TiW6Re3 (space group P4/nmm) / r2SCAN / incompressibility: 320 GPa
Sc4Nb4MoC4N5 (space group P-3m1) / PBEsol / incompressibility: 274 GPa
Ba2Pt2PbGe (space group P21) / r2SCAN / incompressibility: 59 GPa
K10Cd4Si4S17 (space group R3c) / r2SCAN+rVV10 / incompressibility: 24 GPa